[transition-state theory on r2SCAN+rVV10] Si(100)-2×1 with the dangling bond of every dimer atom saturated by one Cl, etch step Cl2(g) → Cl (on the site's neighbour Si and the site's own Sn) + Cl (on the site's own Sn), with the surface's Si-Sn (the named bond) parted (the first reaction of Cl2 near the Sn-Si back bond of (*Si)2SnCl2; once the site has reacted with 1 Cl2; Sn in place of the reacting Si atom), 1.18 nm² supercell (remark: this method missed its lab check on barriers; a higher saddle may lie on the way; another bond may react more easily; includes the strain of a crowded layer): log base 10 of the number of barrier crossings per second per open site from the gas at 25 °C and 1 Torr = -9.6, log base 10 of the number of barrier crossings per second per open site from the gas at 250 °C and 1 Torr = -4.5, log base 10 of the number of barrier crossings per second per open site from the gas at 600 °C and 1 Torr = -1.6, log10 of the rate constant in s⁻¹ for passage from the adsorbed state through the TS at 25 °C = -3.7, log10 of the rate constant in s⁻¹ for passage from the adsorbed state through the TS at 250 °C = 3.0, log10 of the rate constant in s⁻¹ for passage from the adsorbed state through the TS at 600 °C = 6.5
[transition-state theory on RPBE//r2SCAN+rVV10] hydroxylated α-Al2O3(0001), with 15.3 bridging OH per nm², reaction (O)2AlMe* + H2O → (O)2Al(OH)* + CH4 (co-reactant's ligand exchange; following O-H* + AlMe3 → O-AlMe2* + CH4 and then O-H* + O-AlMe2* → (O)2AlMe* + CH4; the grafted Al is bonded to two O and one OH of the surface), 1.37 nm² cell (remark: r2SCAN+rVV10 missed its lab check on barriers): decadic logarithm of the rate per available site in 1/s, from the gas phase over the barrier, at 1 Torr and 100 °C = -10.6, decadic logarithm of the rate per available site in 1/s, from the gas phase over the barrier, at 1 Torr and 200 °C = -8.0, decadic logarithm of the rate per available site in 1/s, from the gas phase over the barrier, at 1 Torr and 300 °C = -6.3, decadic logarithm of the rate per available site in 1/s, from the gas phase over the barrier, at 1 Torr and 400 °C = -5.1, common logarithm of the rate constant in s⁻¹ for the adsorbed reactant to cross the barrier at 100 °C = -3.0, common logarithm of the rate constant in s⁻¹ for the adsorbed reactant to cross the barrier at 200 °C = 0.2
[transition-state theory on rev-vdW-DF2//r2SCAN+rVV10] α-cristobalite SiO2(101) with 4.9 single silanols per nm², reaction O-Fe(C5H5)* + H2 → O-FeH* + CpH (co-reactant's ligand exchange; following O-H* + FeCp2 → O-Fe(C5H5)* + CpH; the grafted Fe is bonded to one O and one OH of the surface), 1.63 nm² cell (remark: r2SCAN+rVV10 missed its lab check on barriers; the products lie above the transition state): decadic logarithm of the rate per available site in 1/s, from the gas phase over the barrier, at 1 Torr and 100 °C = -9.8, decadic logarithm of the rate per available site in 1/s, from the gas phase over the barrier, at 1 Torr and 200 °C = -7.0, decadic logarithm of the rate per available site in 1/s, from the gas phase over the barrier, at 1 Torr and 300 °C = -5.1, decadic logarithm of the rate per available site in 1/s, from the gas phase over the barrier, at 1 Torr and 400 °C = -3.8
[transition-state theory on RPBE//r2SCAN+rVV10] clean GaAs(110), strained by +1.5% in its plane, reaction PH3(g) → PH2* + H* (dissociative adsorption; PH2 goes to the Ga atom and H to the As atom) at two bonded surface atoms (bare Ga and bare As), 1.39 nm² cell (remark: r2SCAN+rVV10 missed its lab check on barriers): decadic logarithm of the rate per available site in 1/s, from the gas phase over the barrier, at 1 Torr and 400 °C = -5.8, decadic logarithm of the rate per available site in 1/s, from the gas phase over the barrier, at 1 Torr and 550 °C = -4.3, decadic logarithm of the rate per available site in 1/s, from the gas phase over the barrier, at 1 Torr and 700 °C = -3.2
[transition-state theory on rev-vdW-DF2//r2SCAN+rVV10] H-terminated Ge(111), reaction GaCH3(g) + H* → GaH(CH3)* (insertion in a surface bond) at a surface Ge atom, surface cell area 1.25 nm² (remark: not checked against measurements): decadic logarithm of the rate per available site in 1/s, from the gas phase over the barrier, at 1 Torr and 300 °C = 0.6, decadic logarithm of the rate per available site in 1/s, from the gas phase over the barrier, at 1 Torr and 400 °C = 0.9, decadic logarithm of the rate per available site in 1/s, from the gas phase over the barrier, at 1 Torr and 500 °C = 1.1, common logarithm of the rate constant in s⁻¹ for the adsorbed reactant to cross the barrier at 300 °C = 9.1, common logarithm of the rate constant in s⁻¹ for the adsorbed reactant to cross the barrier at 400 °C = 9.5, common logarithm of the rate constant in s⁻¹ for the adsorbed reactant to cross the barrier at 500 °C = 9.8
[transition-state theory on HSE06-D3(BJ)//r2SCAN+rVV10] clean GaAs(110), reaction AsH3(g) → AsH2* + H* (dissociative adsorption; AsH2 goes to the Ga atom and H to the N atom) at two bonded surface atoms (bare Ga and bare N), 1.35 nm² cell (remark: r2SCAN+rVV10 missed its lab check on barriers): decadic logarithm of the rate per available site in 1/s, from the gas phase over the barrier, at 1 Torr and 400 °C = 1.9, decadic logarithm of the rate per available site in 1/s, from the gas phase over the barrier, at 1 Torr and 550 °C = 2.1, decadic logarithm of the rate per available site in 1/s, from the gas phase over the barrier, at 1 Torr and 700 °C = 2.3, common logarithm of the rate constant in s⁻¹ for the adsorbed reactant to cross the barrier at 400 °C = 6.2, common logarithm of the rate constant in s⁻¹ for the adsorbed reactant to cross the barrier at 550 °C = 7.4, common logarithm of the rate constant in s⁻¹ for the adsorbed reactant to cross the barrier at 700 °C = 8.3
[transition-state theory on RPBE//r2SCAN+rVV10] hydroxylated bixbyite In2O3(111) with 3.4×10¹⁴ cm⁻² bridging OH groups, reaction O-Sn(tBu)(NMe2)2* + H2O → O-Sn(tBu)(NMe2)(OH)* + HNMe2 (co-reactant's ligand exchange; following O-H* + Sn(tBu)(NMe2)3 → O-Sn(tBu)(NMe2)2* + HNMe2; the grafted Sn is bonded to one O of the surface), surface cell area 1.78 nm² (remark: r2SCAN+rVV10 missed its lab check on barriers; a higher saddle may lie on the way): decadic logarithm of the rate per available site in 1/s, from the gas phase over the barrier, at 1 Torr and 100 °C = -3.9, decadic logarithm of the rate per available site in 1/s, from the gas phase over the barrier, at 1 Torr and 200 °C = -2.6, decadic logarithm of the rate per available site in 1/s, from the gas phase over the barrier, at 1 Torr and 300 °C = -1.8, decadic logarithm of the rate per available site in 1/s, from the gas phase over the barrier, at 1 Torr and 400 °C = -1.1, common logarithm of the rate constant in s⁻¹ for the adsorbed reactant to cross the barrier at 100 °C = 2.0, common logarithm of the rate constant in s⁻¹ for the adsorbed reactant to cross the barrier at 200 °C = 4.1
[transition-state theory on RPBE//r2SCAN+rVV10] hydroxylated (110) face of rutile SnO2 with 4.7 terminal OH and 4.7 bridging OH per nm², reaction O-GaCl2* + H2O → O-GaCl(OH)* + HCl (co-reactant's ligand exchange; following O-H* + GaCl3 → O-GaCl2* + HCl; the grafted Ga is bonded to one O and one OH of the surface), surface cell area 1.29 nm² (remark: r2SCAN+rVV10 missed its lab check on barriers; sensitive to the slab's thickness): decadic logarithm of the rate per available site in 1/s, from the gas phase over the barrier, at 1 Torr and 100 °C = -5.6, decadic logarithm of the rate per available site in 1/s, from the gas phase over the barrier, at 1 Torr and 200 °C = -4.0, decadic logarithm of the rate per available site in 1/s, from the gas phase over the barrier, at 1 Torr and 300 °C = -2.9, decadic logarithm of the rate per available site in 1/s, from the gas phase over the barrier, at 1 Torr and 400 °C = -2.1, common logarithm of the rate constant in s⁻¹ for the adsorbed reactant to cross the barrier at 100 °C = 1.5, common logarithm of the rate constant in s⁻¹ for the adsorbed reactant to cross the barrier at 200 °C = 3.9
[transition-state theory on ωB97M-V//r2SCAN+rVV10] HfF4(100), ligand transfer F* + HI → I* + HF, which hands I to a top Hf atom (originally bonded to 6 F), 1.52 nm² cell (remark: r2SCAN+rVV10 missed its lab check on barriers; a lower path may exist; the products lie above the transition state): log10 of the rate in s⁻¹ at which a free site reacts over the barrier with the gas at 1 Torr, 150 °C = -0.5, log10 of the rate in s⁻¹ at which a free site reacts over the barrier with the gas at 1 Torr, 250 °C = 0.0, log10 of the rate in s⁻¹ at which a free site reacts over the barrier with the gas at 1 Torr, 350 °C = 0.3, lg(k/s⁻¹) at 150 °C, reactant already adsorbed = 2.8, lg(k/s⁻¹) at 250 °C, reactant already adsorbed = 4.6, lg(k/s⁻¹) at 350 °C, reactant already adsorbed = 5.8
[transition-state theory on ωB97M-V//r2SCAN+rVV10] bare GaSb(110), etch step *Ga + *SbH2 + HF(g) → *Ga-F + SbH3(g) (HF turning SbH2 into SbH3; once the site has reacted with 2 HF), 1.58 nm² cell (remark: not checked against measurements; a higher saddle may lie on the way; the products lie above the transition state; the reference surface relaxed to a lower form): log10 of the rate in s⁻¹ at which a free site reacts over the barrier with the gas at 1 Torr, 25 °C = -4.4, log10 of the rate in s⁻¹ at which a free site reacts over the barrier with the gas at 1 Torr, 250 °C = -1.6, log10 of the rate in s⁻¹ at which a free site reacts over the barrier with the gas at 1 Torr, 600 °C = 0.0, lg(k/s⁻¹) at 25 °C, reactant already adsorbed = -1.7, lg(k/s⁻¹) at 250 °C, reactant already adsorbed = 4.1, lg(k/s⁻¹) at 600 °C, reactant already adsorbed = 7.3
[transition-state theory on HSE06-D3(BJ)//r2SCAN+rVV10 with a CCSD(T) cluster correction] H-covered Si(001)-2×1, reaction Ga(CH3)3(g) + H* → Ga(CH3)2* + CH4(g) (exchange with a surface group; the two bonds swap partners) at a surface Ge atom next to Ge, 2.36 nm² cell (remark: not checked against measurements): decadic logarithm of the rate of passage over the barrier (s⁻¹ per empty site) starting from gas at 1 Torr and 400 °C = -3.8, decadic logarithm of the rate of passage over the barrier (s⁻¹ per empty site) starting from gas at 1 Torr and 600 °C = -2.6, decadic logarithm of the rate of passage over the barrier (s⁻¹ per empty site) starting from gas at 1 Torr and 800 °C = -1.8, decadic logarithm of the rate of passage over the barrier (s⁻¹ per empty site) starting from gas at 1 Torr and 1000 °C = -1.2, lg(k/s⁻¹) for passage over the barrier from the adsorbed state at 400 °C = 3.7, lg(k/s⁻¹) for passage over the barrier from the adsorbed state at 600 °C = 5.5
[transition-state theory on ωB97M-V//r2SCAN+rVV10 with a CCSD(T) cluster correction] β-Si3N4(0001) with F and NH coverages of 6.0 and 6.0 nm⁻², respectively, ligand transfer F* + AlCl(CH3)2 → CH3* + AlFCl(CH3), which hands CH3 to a top Si atom (originally bonded to 3 N and 1 F), surface unit cell of 1.50 nm² (remark: r2SCAN+rVV10 missed its lab check on barriers; a higher saddle may lie on the way): log10 of the rate in s⁻¹ at which a free site reacts over the barrier with the gas at 1 Torr, 150 °C = -13.5, log10 of the rate in s⁻¹ at which a free site reacts over the barrier with the gas at 1 Torr, 250 °C = -11.2, log10 of the rate in s⁻¹ at which a free site reacts over the barrier with the gas at 1 Torr, 350 °C = -9.6, lg(k/s⁻¹) at 150 °C, reactant already adsorbed = -11.1, lg(k/s⁻¹) at 250 °C, reactant already adsorbed = -6.8, lg(k/s⁻¹) at 350 °C, reactant already adsorbed = -3.9
[transition-state theory on ωB97M-V//r2SCAN+rVV10 with a CCSD(T) cluster correction] Ge(001) surface with a 2×1 surface unit cell and H termination, reaction Si3H8(g) + H* → SiH3* + Si2H6(g) (exchange with a surface group; the two bonds swap partners) at a surface Sn atom next to Ge, surface cell area 2.56 nm² (remark: not checked against measurements): decadic logarithm of the rate per available site in 1/s, from the gas phase over the barrier, at 1 Torr and 300 °C = -12.3, decadic logarithm of the rate per available site in 1/s, from the gas phase over the barrier, at 1 Torr and 400 °C = -10.3, decadic logarithm of the rate per available site in 1/s, from the gas phase over the barrier, at 1 Torr and 500 °C = -8.7, common logarithm of the rate constant in s⁻¹ for the adsorbed reactant to cross the barrier at 300 °C = -5.0, common logarithm of the rate constant in s⁻¹ for the adsorbed reactant to cross the barrier at 400 °C = -2.3, common logarithm of the rate constant in s⁻¹ for the adsorbed reactant to cross the barrier at 500 °C = -0.3
[transition-state theory on rev-vdW-DF2//r2SCAN+rVV10] adsorbate-free anatase TiO2(001), etch step CCl4(g) → CCl3 (near the surface, with no covalent bond to it) + Cl (on 1 Ti), with the surface's Ti-O and Ti-O parted, where the CCl3 is held as a cation (CCl4 breaking its C-Cl bond), surface unit cell of 1.28 nm² (remark: not checked against measurements; the saddle may be that of another motion; the surface is metastable, as it has a lower form): log10 of the rate in s⁻¹ at which a free site reacts over the barrier with the gas at 1 Torr, 25 °C = -5.7, log10 of the rate in s⁻¹ at which a free site reacts over the barrier with the gas at 1 Torr, 250 °C = -2.3, log10 of the rate in s⁻¹ at which a free site reacts over the barrier with the gas at 1 Torr, 600 °C = -0.4, lg(k/s⁻¹) at 25 °C, reactant already adsorbed = -1.7, lg(k/s⁻¹) at 250 °C, reactant already adsorbed = 4.6, lg(k/s⁻¹) at 600 °C, reactant already adsorbed = 8.0
[transition-state theory on HSE06-D3(BJ)//r2SCAN+rVV10 with a CCSD(T) cluster correction] (2×1)-reconstructed diamond(100), dimer atoms each terminated by one F, etch step (*C)2(*CF)CF + HF(g) → (*C)2CF2 + *CHF (HF breaking the C-C dimer bond), 1.01 nm² supercell (remark: r2SCAN+rVV10 missed its lab check on barriers): log base 10 of the number of barrier crossings per second per open site from the gas at 25 °C and 1 Torr = -113.4, log base 10 of the number of barrier crossings per second per open site from the gas at 250 °C and 1 Torr = -63.7, log base 10 of the number of barrier crossings per second per open site from the gas at 600 °C and 1 Torr = -37.2
[transition-state theory on HSE06-D3(BJ)//r2SCAN+rVV10] 3C-SiC(001)-2×1 with the rest of the surface covered by H, reaction SiH3CH3(g) → SiH2CH3* + H* (dissociative adsorption) at the two atoms of one dimer (bare Si and bare Si), surface cell area 1.52 nm² (remark: r2SCAN+rVV10 missed its lab check on barriers): decadic logarithm of the rate per available site in 1/s, from the gas phase over the barrier, at 1 Torr and 1100 °C = 4.2, decadic logarithm of the rate per available site in 1/s, from the gas phase over the barrier, at 1 Torr and 1350 °C = 3.9, decadic logarithm of the rate per available site in 1/s, from the gas phase over the barrier, at 1 Torr and 1600 °C = 3.7, common logarithm of the rate constant in s⁻¹ for the adsorbed reactant to cross the barrier at 1100 °C = 12.1, common logarithm of the rate constant in s⁻¹ for the adsorbed reactant to cross the barrier at 1350 °C = 12.1, common logarithm of the rate constant in s⁻¹ for the adsorbed reactant to cross the barrier at 1600 °C = 12.2